DFT results

crystal	case	functional	remark	result
RuAl(110) (clean surface)	surface Ru atom (bonded to 6 Al and 4 Ru, and to N of the adsorbate; 0.2 Å above the adsorbate-free surface's top heavy atom) beside intact adsorbed tBuNH2, adsorbate coverage of 1.00 per nm²	PBEsol ΔSCF on r²SCAN+rVV10 geometries	its lab check passed, but had no case like this; its calibration, in a metal, may not carry over	ruthenium 3d5/2 electron binding energy below the Fermi level after calibration against a single experimental peak 278.88 eV
bare Ru(0001)	surface Ru atom (bonded to H and 9 Ru, and to C of the adsorbate; level with the adsorbate-free surface's top heavy atom; one of 4 alike) beside intact adsorbed Pt(MeCp)Me3, coverage 0.99 per nm²	PBEsol ΔSCF on r²SCAN+rVV10 geometries	its lab check passed, but had no case like this; partly dissociated, with a bond stretched by over 18%; at best metastable, as a reacted form is lower	ruthenium 3d5/2 electron binding energy below the Fermi level after calibration against a single experimental peak 279.81 eV; ΔEB(Ru 3d5/2) relative to the substrate line -0.18 eV